{"formula": "ordered W0.5Mo0.5Co3", "sg": "P-6m2", "case": "pressure: 10 GPa", "xc": "r2SCAN", "net magnetic moment μ [Bohr magnetons per atom]": 0.35}
{"formula": "ordered W0.75Mo0.25Te2", "sg": "P-6m2", "xc": "r2SCAN+rVV10", "remark": "doubtful", "hole conductivity effective mass (directional harmonic mean) [m_0]": 0.502}
{"formula": "CsInOS", "sg": "Pmm2", "case": "pressure: 3 GPa", "xc": "HSE06@PBE", "calculated Eg [eV]": 1.36}
{"formula": "ordered Sn0.2Ge0.1Si0.7", "sg": "R3m", "case": "biaxially strained by +1.5% in the (0001) plane", "xc": "r2SCAN", "density of states within about 0.2 eV of the Fermi energy [states/eV per atom]": 0.037, "strain energy [meV atom⁻¹]": 5.494, "mean in-plane stress σ∥ (positive = tensile) [GPa]": 2.536}